the RPA on a reaction (on r2SCAN's orbitals) gives CuSe (copper(II) selenide) (space group No. 166) (reaction: uptake_O2) a RPA energy released on O₂ uptake of 3.06 eV per molecule.